Simulation summary

1. K4 O3 Sn1 (Pbca, no. 61): DFT-r2SCAN average Bader charge of K 0.80 e, average Bader charge of Sn 1.06 e, average Bader charge of O -1.42 e
2. B2 S2 Se1 (I41md, no. 109): DFT-r2SCAN bandgap (r2SCAN, SOC not included) 2.39 eV
3. Ca1 Mg2 Zn6 (Immm, no. 71): DFT-r2SCAN volume per atom 18.4 Å³ per atom
4. FrK2TaTe4 (I-42m): r2SCAN+rVV10 shortest Ta–Te bond length 2.62 Å, shortest K–Te bond length 3.46 Å, shortest Fr–Te bond length 3.80 Å
5. La3Ir2PtSn3 (P-62m): DFT-r2SCAN volume per atom 23.3 Å³ per atom
6. As2 Ba8 P3 (Cmmm, no. 65): r2SCAN+rVV10 volume per atom 36.9 Å³ per atom
7. B1 C1 Mg2 Ni6 (Fm-3m, no. 225): DFT-r2SCAN imaginary part of the interband dielectric function at 3 eV 10, imaginary part of the interband dielectric function at 5 eV 5.0
8. Ac1 Cd1 Pd4 (F-43m, no. 216): DFT-r2SCAN density of states at the Fermi energy 0.47 per eV per atom
9. TaPd4Pt4 (I4/mmm): DFT-r2SCAN partial DOS of Ta 5d states at E_F per eV and Ta atom 0.25, partial DOS of Pd 4d states at E_F per eV and Pd atom 0.91, partial DOS of Pt 5d states at E_F per eV and Pt atom 0.95
10. Bi1 Ni1 O6 Sr2 (P21/c, no. 14): r2SCAN+U volume per atom 13.0 Å³ per atom
11. C16H17BrClNO2 (P-1, no. 2): r2SCAN+rVV10 energy separation between the two highest valence bands 0.04 eV
12. kröhnkite-type Na2Fe(SO4)2·2H2O: r2SCAN+U conduction-band density-of-states effective mass 23 m0, N_c at 300 K 2.8e+21 cm^-3, E(next same-spin CB) − E(lowest CB) 0.00 eV, m*_DOS,h 26 m0, effective density of states for holes at T = 300 K 3.4e+21 cm^-3, separation of the two highest valence bands in the VBM spin channel 0.00 eV
13. BaCu2GaS4 (I-42m): DFT-r2SCAN shortest Ga–S bond length 2.28 Å, shortest Cu–S bond length 2.40 Å, shortest Ba–S bond length 3.07 Å
14. Y(HF)(BF4)2F (P21/m): DFT-r2SCAN effective hole mass parallel to b 2.1 m0, m_h* along [101] 23 m0
15. Bi1 Pd1 (P63/mmc, no. 194): DFT-r2SCAN absorption cross section per unit volume of a small sphere in water from 400 to 700 nm 19 μm²/μm³, absorption cross section per unit volume of a small sphere in water from 700 to 1350 nm 2.8 μm²/μm³
16. RbCeMgTe3 (Cmcm): DFT-HSE06 calculated VBM–CBM gap 2.53 eV